With LDA, we obtain for As4 Cd1 In2 Sn1 [#121] (remark: doubtful: it includes the strain energy of another functional's geometry) an energy of formation of -0.14 eV/atom.

Calculations on Cd1 Sc1 Zn1 Zr1 [#99] with optB86b-vdW (remark: doubtful: it includes the strain energy of another functional's geometry) yield an energy of formation of -0.28 eV/atom.

With AM05, we obtain for Ge7 Si1 Sn2 [#8] an energy of formation of 0.04 eV/atom.

With LDA, we obtain for Mo2SeTe3 [Pm] an energy of formation of -0.36 eV/atom.

With r²SCAN, we obtain for SrAlGaPo4 [I222] an energy of formation of -0.70 eV/atom.

Calculations on W2CoIr3 [R-3m] with LDA (remark: not the ground state; doubtful: it includes the strain energy of another functional's geometry) yield an energy of formation of 0.14 eV/atom.

With HSE06+D3(BJ), we obtain for Al1 F4 Ga3 Se4 [#156] an energy of formation of -1.61 eV/atom.

Calculations on Cr1 Zr7 [#65] with SevenNet-0 (machine-learned potential) yield an energy of formation of 0.09 eV/atom.

With r²SCAN, we obtain for Cd2 Se1 Te1 [#59] an energy of formation of -0.51 eV/atom.

Calculations on Mg4LaGa3 [P4/mmm] with r²SCAN+SOC yield an energy of formation of -0.39 eV/atom.

Calculations on Ba1 Ga1 Pd1 [#129] with HSE06 (remark: doubtful: it includes the strain energy of another functional's geometry) yield an energy of formation of -0.69 eV/atom.

With LDA, we obtain for ThOHCl [R-3m] an energy of formation of -2.61 eV/atom.

Calculations on Al3 Pt1 Ta2 [#166] with HSE06 yield an energy of formation of -0.72 eV/atom.

With GAM, we obtain for Ca2 Mg4 S5 Te1 [#12] an energy of formation of -1.08 eV/atom.

With r²SCAN, we obtain for LaYMo2N6 [Pm] an energy of formation of -1.07 eV/atom.

Calculations on B4 Hf1 Ta1 [#191] with AM05 yield an energy of formation of -0.93 eV/atom.

With MS2, we obtain for Pb1 Si1 Sn2 [#122] (remark: doubtful: it includes the strain energy of another functional's geometry) an energy of formation of 0.22 eV/atom.

Calculations on Nb1 Pt2 Se8 Sn1 [#10] with LDA (remark: doubtful: it includes the strain energy of another functional's geometry) yield an energy of formation of -0.41 eV/atom.

Calculations on Cd2 Pb1 S2 Se1 [#1] with HSE06 yield an energy of formation of -0.60 eV/atom.

Calculations on Mo1 Si1 Ta1 [#63] with r²SCAN+rVV10 yield an energy of formation of -0.36 eV/atom.

Calculations on Nb2 Ru3 Ti1 [#123] with BEEF-vdW yield an energy of formation of -0.39 eV/atom.

With optB88-vdW, we obtain for CdBeSSe [Pmn21] (remark: doubtful: it includes the strain energy of another functional's geometry) an energy of formation of -0.81 eV/atom.

Calculations on In2 Rh1 Zn1 [#123] with SevenNet-0 (machine-learned potential) yield an energy of formation of -0.14 eV/atom.

Calculations on Cu1 Ni1 Zr4 [#65] with GGA-PBEsol yield an energy of formation of -0.20 eV/atom.